Computed values

r2SCAN run on hexagonal InZrSc (P6₃/mmc), Zn incorporated on the In sublattice, site fraction 1/12 (remark: doubtful: the cells may differ in a second way, such as a distortion that only some of them made, so their differences needn't come from the stated change) finished: mean distance from the doped site to its 11 nearest neighbours = 3.106 Å
r2SCAN run on orthorhombic Al₆Fe (Cmcm), Ta incorporated on the Al sublattice (site 2 of 3), site fraction 1/24 (remark: doubtful: the result may have an error that comes from the set-up or the analysis) finished: mean distance from the doped site to its 11 nearest neighbours = 2.775 Å